First-principles data

trigonal Mn2NiO8 [#147], ferromagnetic alignment; HSE06 hybrid DFT (remark: doubtful); calculated band gap 1.72 eV
hexagonal VSe2 (vanadium diselenide) [#186]; vdW-DF2; formation energy -0.64 eV per atom
Pt6ZnSb [P4/mmm], +2.4% biaxial strain in the (001) plane; DFT (PBEsol); density of states within about 0.2 eV of the Fermi level 0.571 states/eV per atom; energy relative to the unstrained cell 12.58 meV/atom; mean in-plane stress, positive in tension 5.052 GPa
monoclinic Ca2LaYGa4Si4 [#12]; MACE-MPA-0 (machine-learned potential); bulk modulus 64 GPa
cubic Cu3IrIn8 [#221]; mTASK (remark: doubtful); density of states within about 0.4 eV of the Fermi level 0.360 states/eV per atom
orthorhombic Si2CN4 [#41], uniaxial [010] strain of +0.5%; HSE06 hybrid DFT (remark: doubtful); hole mass (harmonic mean over directions) 1.921 m_e
tetragonal LaVNO [#123]; r2SCAN meta-GGA; volume 14.8 Å³ per atom
Ti2ScN [R3m]; MACE-MPA-0 (machine-learned potential); lowest optical phonon at the zone centre (negative if imaginary) 90.91 cm⁻¹
cubic MnRuZnGa [#216], ferromagnetic alignment; BEEF-vdW; volume 14.0 Å³ per atom
Mg4AlSe5 [I4/mmm]; BLYP; calculated band gap 0.00 eV
trigonal NiGe4 [#152], +2% biaxial strain parallel to (0001); DFT (PBEsol); volume 16.8 Å³ per atom
monoclinic Y6ScInN8 [#10], uniaxial [100] strain of -1.6%; DFT (PBEsol); hole mass (harmonic mean over directions) 0.454 m_e; energy relative to the unstrained cell 3.211 meV/atom; uniaxial stress, positive in tension -4.639 GPa